We ran r²SCAN+SOC on the (110) surface of BaYIn2 (space group P4/mmm) (13.8 Å film) and found that its surface formation energy is 0.67 J/m². We ran PET-OMat-S (machine-learned potential) on a (101̄0)-oriented Hf2 Mg1 Pt4 Zn1 surface (space group R3̄m, No. 166) (6.5 Å film) and found that its surface formation energy is 1.44 J/m².